Computed values

surface reaction SiHCl₃(ads) → SiCl₃(ads) + H(ads) on Ni/Si-terminated NiSi(111) initially covered with CH₂CHCH₂ at 1.7 per nm², simulation cell of 1.16 nm² in the surface plane by RPBE//rev-vdW-DF2 (remark: the reactant is unbound in this method, so this means little) => activation barrier from the adsorbed reactant 0.44 eV